DFT results

Crystal, Space group, System, Functional, Remark, Result
CuP4, P21/c, "(010) surface, 4.8 Å film", HISS, doubtful: it includes the strain energy of another functional's geometry, surface energy 0.9 J/m2
Na3VBr6, C2, "neutral Br vacancy (site 2 of 3), 30 atoms/cell", WC, doubtful, calculated width of the largest electronic gap close to EF 1.282 eV
TaMo3SeS5Te2, Cm, -, r²SCAN, doubtful: it includes the strain energy of another functional's geometry, formation energy referenced to the Cm phases of TaMo3Se6Te2 and TaMo3S6Te2 -7.238 meV atom⁻¹
ilmenite NiTiO3, R-3, "Y substituting for Ti, 1 in 8", PBEsol+DMFT, not the ground state, largest paramagnetic-state d-shell local moment at long times 1.844 Bohr magnetons; largest instantaneous d-shell magnetic moment 1.892 Bohr magnetons